Simulation summary

CaSn₃Se₄ (#65) was studied in DFT (PBEsol) (remark: without LO-TO splitting), where its highest zone-center phonon equals 189 cm-1.
Within DFT (PBEsol), GaAl₂N₂P (#8) (-1.2% (100) biaxial strain) (remark: without LO-TO splitting) is found to have a highest zone-center phonon of 684 cm-1.